Calculated properties

1. KNi₂CoO₆ (C2/m): r2SCAN+U theoretical density 4.03 g cm⁻³, formation energy ΔEcp relative to the most competing phases -29 meV per atom
2. CaPtO2 (C2/m): r2SCAN theoretical density 8.33 g cm⁻³, formation energy ΔEcp relative to the most competing phases 110 meV per atom, E_coh 5.19 eV atom⁻¹
3. Pt₃S₄ (Cmmm): r2SCAN+rVV10 theoretical density 8.88 g cm⁻³, E_coh 4.70 eV atom⁻¹, density of states at the Fermi energy 0.509 per eV per atom
4. Li2Sn2Te3 (R-3m): r2SCAN+rVV10 theoretical density 5.33 g cm⁻³, formation energy ΔEcp relative to the most competing phases 43 meV per atom, E_coh 3.15 eV atom⁻¹
5. CaZnBr₄ (Pnma): r2SCAN+rVV10 theoretical density 3.82 g cm⁻³, formation energy ΔEcp relative to the most competing phases 34 meV per atom, E_coh 3.24 eV atom⁻¹
6. Ba₆HgMn₄O₁₅ (R32): r2SCAN+U theoretical density 6.45 g cm⁻³, formation energy ΔEcp relative to the most competing phases 17 meV per atom
7. Pd₂PoTe (P6̄m2): PBEsol theoretical density 10.42 g cm⁻³, formation energy ΔEcp relative to the most competing phases 4 meV per atom, density of states at the Fermi energy 0.49 per eV per atom
8. Heusler Fe₂TiSn (Fm3̄m): r2SCAN+rVV10 theoretical density 8.11 g cm⁻³, formation energy ΔEcp relative to the most competing phases 60 meV per atom, E_coh 4.70 eV atom⁻¹, density of states at the Fermi energy 0.56 per eV per atom
9. Sr2NbO4 (I4/mmm): PBEsol theoretical density 5.50 g cm⁻³, formation energy ΔEcp relative to the most competing phases 27 meV per atom, density of states at the Fermi energy 0.36 per eV per atom
10. In₃GaSe₃ (Pnnm): r2SCAN theoretical density 5.56 g cm⁻³, formation energy ΔEcp relative to the most competing phases 79 meV per atom, E_coh 3.03 eV atom⁻¹
11. yttrium tungstate (P1̄): r2SCAN theoretical density 6.68 g cm⁻³, formation energy ΔEcp relative to the most competing phases 17 meV per atom, E_coh 6.75 eV atom⁻¹; vs experimental value: Y2W3O12 (Pbcn): density 4.4 g/cm³
12. Zn3BeSe4 (R3m): r2SCAN theoretical density 5.06 g cm⁻³, formation energy ΔEcp relative to the most competing phases 31 meV per atom, E_coh 3.13 eV atom⁻¹
13. Na6CaBi2Mg2HgO12 (P2): r2SCAN theoretical density 5.73 g cm⁻³, E_coh 3.93 eV atom⁻¹
14. Cd₂Te₃Br₄ (P3̄m1): r2SCAN+D4 theoretical density 5.43 g cm⁻³, formation energy ΔEcp relative to the most competing phases 46 meV per atom
15. CsAu3SnSi2Te6 (P3): r2SCAN+rVV10 theoretical density 6.31 g cm⁻³, formation energy ΔEcp relative to the most competing phases 58 meV per atom, E_coh 3.34 eV atom⁻¹
16. Na₂Mg₂Al(PO₄)₃ (Ibca): r2SCAN theoretical density 3.43 g cm⁻³, E_coh 5.39 eV atom⁻¹
17. BaGaSnH (R3m): r2SCAN theoretical density 5.37 g cm⁻³, formation energy ΔEcp relative to the most competing phases 72 meV per atom, E_coh 3.17 eV atom⁻¹
18. LaB₃ (C2/c): revTPSS theoretical density 5.58 g cm⁻³, density of states at the Fermi energy 0.25 per eV per atom
19. K2CdZn2GeTe6 (C2/c): r2SCAN theoretical density 4.61 g cm⁻³, formation energy ΔEcp relative to the most competing phases 25 meV per atom, E_coh 2.59 eV atom⁻¹
20. CsSbH (C2/m): r2SCAN+rVV10 theoretical density 3.50 g cm⁻³, formation energy ΔEcp relative to the most competing phases 121 meV per atom, E_coh 2.26 eV atom⁻¹
21. Fr₂Si₄O₉ (C2/m): r2SCAN theoretical density 4.33 g cm⁻³, formation energy ΔEcp relative to the most competing phases -5 meV per atom
22. anatase-type SnO2 (I41/amd): r2SCAN theoretical density 6.13 g cm⁻³, formation energy ΔEcp relative to the most competing phases 86 meV per atom, E_coh 4.76 eV atom⁻¹; vs experimental value: SnO2 (P42/mnm): cohesive energy 4.76 eV per atom (heats of formation); SnO2 (tetragonal, P42/mnm): density 6.85 g/cm³ (298 K)
23. Ba₃FeMo₂O₉ (P4/mmm): r2SCAN theoretical density 6.76 g cm⁻³, formation energy ΔEcp relative to the most competing phases 34 meV per atom, E_coh 5.75 eV atom⁻¹, density of states at the Fermi energy 0.19 per eV per atom
24. Sc₄TaN₅ (I4/m): r2SCAN theoretical density 6.48 g cm⁻³, formation energy ΔEcp relative to the most competing phases 25 meV per atom, E_coh 6.84 eV atom⁻¹, density of states at the Fermi energy 0.22 per eV per atom
25. ScTiCN (R3m): r2SCAN theoretical density 4.57 g cm⁻³, E_coh 6.72 eV atom⁻¹, density of states at the Fermi energy 0.089 per eV per atom
26. AlSi₃C₃N (R3m): r2SCAN+rVV10 theoretical density 3.24 g cm⁻³, formation energy ΔEcp relative to the most competing phases 34 meV per atom, E_coh 6.39 eV atom⁻¹
27. Mg₂SnSe₄ (Cmmm): r2SCAN+rVV10 theoretical density 4.92 g cm⁻³, formation energy ΔEcp relative to the most competing phases 4 meV per atom, E_coh 3.57 eV atom⁻¹
28. Li₃Rh₄As (R3̄m): r2SCAN theoretical density 8.44 g cm⁻³, formation energy ΔEcp relative to the most competing phases 102 meV per atom, E_coh 3.99 eV atom⁻¹, density of states at the Fermi energy 0.47 per eV per atom
29. Tl4O3 (P21/m): r2SCAN theoretical density 10.04 g cm⁻³, formation energy ΔEcp relative to the most competing phases -21 meV per atom, E_coh 3.14 eV atom⁻¹
30. MnCu (P4/nmm): r2SCAN theoretical density 7.61 g cm⁻³, formation energy ΔEcp relative to the most competing phases 28 meV per atom, E_coh 3.62 eV atom⁻¹, density of states at the Fermi energy 0.34 per eV per atom
31. ordered Na₀.₅Li₀.₅MoOBrF₄ (P1̄): r2SCAN+rVV10 theoretical density 3.75 g cm⁻³, formation energy ΔEcp relative to the most competing phases 33 meV per atom, E_coh 4.31 eV atom⁻¹
32. NaSb₃Te₂ (P3̄m1): r2SCAN theoretical density 5.73 g cm⁻³, formation energy ΔEcp relative to the most competing phases 80 meV per atom, E_coh 2.49 eV atom⁻¹